compound; space group; method; frequency of the lowest Γ-point optical mode (negative values denote imaginary frequencies) [cm^-1]; electron-phonon coupling constant λ; electron mean free path λ (300 K) [nm]
Cu2Si; Immm, no. 71; DFT (PBEsol); 148.2; 0.416; 11.43